At the DFT (PBEsol) level, silver indium disulfide (P3m1, #156) (remark: doubtful) shows a mean Fermi velocity of 2.655 10⁵ m/s.

According to HISS, NbCo2 (P63/mmc) (+1.6% biaxial strain in the (0001) plane, other dimensions held) has a magnetic moment of 1.56 μB per atom.

According to PET-OMat-S (machine-learned potential), Cu6AlGe (P4/mmm) (remark: without LO-TO splitting) has a highest zone-center phonon of 279 cm⁻¹.

At the r2SCAN meta-GGA level, V3B2 (P4/mbm) (+1.6% biaxial strain in the (001) plane, other dimensions held) shows a mean distance to the nearest neighbour of 2.108 Å, a shortest distance from B to its first shell of neighbours of 1.810 Å and a longest distance from B to its first shell of neighbours of 1.810 Å.

According to r2SCAN meta-GGA, PdPtAgZn (I4/mmm, #139) has a formation energy of -0.36 eV per atom.

At the RPA@PBEsol level, VFe2Ge (I4/mmm) (remark: doubtful: it includes the strain energy of another functional's geometry) shows a formation energy of -0.21 eV per atom.

At the HSE06+D3 level, fcc argon (Fm-3m, #225) (under 6 GPa pressure) shows a volume of 25.2 Å³ per atom.

According to HSE06 hybrid DFT, Al<sub>2</sub>Se<sub>3</sub>S<sub>2</sub> (Cm, #8) (-1% uniaxial strain parallel to [010]) has a volume of 24.3 Å³ per atom.

According to DFT (PBEsol), AgBSi<sub>4</sub>N<sub>4</sub> (P-43m, #215) (remark: doubtful) has a static dielectric constant of 10.5.

At the r2SCAN meta-GGA level, NaAg<sub>2</sub>YCl<sub>6</sub> (R3, #146) shows a theoretical smallest direct gap of 3.337 eV.

At the HSE06 hybrid DFT level, Ga<sub>2</sub>B<sub>2</sub>NAs<sub>3</sub> (Amm2, #38) shows a density of states within about 0.2 eV of the Fermi level of 0.059 states/eV per atom.

According to MVS, RuCo<sub>4</sub>Si<sub>5</sub> (Cmmm, #65) has a density of states within about 0.2 eV of the Fermi level of 0.431 states/eV per atom, a spin polarisation near the Fermi level of -25.04 % and a largest spin moment on one atom of 0.874 μB.

According to PET-OMat-S (machine-learned potential), NiCu<sub>2</sub>Sn<sub>4</sub> (C2/m, #12) has a formation energy of -0.09 eV per atom.

According to HSE06 hybrid DFT, L12 Pt<sub>3</sub>Sn (Pm-3m, #221) (-2% uniaxial strain parallel to [111]) has a density of states within about 0.2 eV of the Fermi level of 0.218 states/eV per atom, a mean Fermi velocity of 3.834 10⁵ m/s, an energy relative to the unstrained cell of 5.033 meV/atom and a uniaxial stress, positive in tension of -4.964 GPa.

According to DFT (PBEsol), SrCaRuH<sub>6</sub> (F-43m, #216) has a volume of 11.0 Å³ per atom.

According to DFT-LDA, Pb<sub>2</sub>CdS<sub>2</sub>Se (C2/m, #12) (remark: doubtful: it includes the strain energy of another functional's geometry) has an energy relative to the Imm2 order of -1.447 meV/atom.